Calculated properties

Within RPA on RPBE's orbitals, for r2SCAN's lowest face, Hf3TaC4 (Pm-3m) is found to have an E_surf (RPA) of 2.09 J/m^2.

Within RPA on RPBE's orbitals, for r2SCAN+rVV10's lowest face, MgLa3O (Pm-3m) is found to have an E_surf (RPA) of 1.01 J/m^2.